First-principles data

MgZnSc₃SbS₈ in Pmm2, no. 25 was studied in HSE06 hybrid DFT, where its ΔE_f equals -1.5 eV atom⁻¹.
Ti₂Ta₃V₃O₁₆ in P1, no. 1 was studied in r2SCAN meta-GGA (remark: the magnetic order is undecided), where its net magnetization equals 0.0 μ_B/atom.